First-principles data

| Compound | Symmetry | Case | Functional | Distance from the Bi atom to its nearest neighbour, Ge (charge +1) [Å] | Displacement of the Bi atom from the lattice site (charge +1) [Å] | Distance from the Bi atom to its nearest neighbour, Ge (charge -1) [Å] | Displacement of the Bi atom from the lattice site (charge -1) [Å] |
|---|---|---|---|---|---|---|---|
| α-GeSe | Pnma | Bi on Se's site | r²SCAN+rVV10 | 2.76 | 0.38 | 2.75 | 0.20 |